Calculated properties

## LiSr2Ge3 (Fddd), (111) surface
r2SCAN+rVV10 results
surface formation energy: 0.91 J/m²

## LiTl2IrO6(101) (#14)
r2SCAN results
surface formation energy: 0.83 J/m²

## LuNiZnSi2 (I-4m2), (112) surface, no spin
r2SCAN results
surface formation energy: 1.43 J/m²

## Cs9Sc(BO3)4(20-1) (#5)
r2SCAN results
surface formation energy: 0.22 J/m²

## Cs2TlInAs2(010) (#72)
r2SCAN+rVV10 results
surface formation energy: 0.20 J/m²

## LuYO2(O2) (#8), (010) facet
r2SCAN results
surface formation energy: 1.53 J/m²

## Hf2Al5Si(112) (#115)
r2SCAN results
surface formation energy: 1.58 J/m²

## Na2Cd3GeTe3Se3(010) (#1)
r2SCAN results
surface formation energy: 0.19 J/m²

## PrFeO4 (Cmc21), (010) surface
r2SCAN results
remark: may be polar
surface formation energy: 0.98 J/m²

## BaHfS3 (R-3), (10-11) surface
r2SCAN results
surface formation energy: 0.47 J/m²

## MgBeSiO4(001) (#62)
r2SCAN results
surface formation energy: 0.91 J/m²

## Sc2Si3 (Fdd2), (101) surface
r2SCAN results
surface formation energy: 1.27 J/m²

## BaPd5Sb4(310) (#82)
PBEsol results
surface formation energy: 0.56 J/m²

## PbTe2 (Pa-3), (210) surface
r2SCAN+rVV10 results
surface formation energy: 0.36 J/m²

## NiPd3O8 (C2/m), (10-1) surface, no spin
r2SCAN results
surface formation energy: 1.12 J/m²

## KCoMn2O6 (Cmcm), (001) surface
r2SCAN+U results
surface formation energy: 0.44 J/m²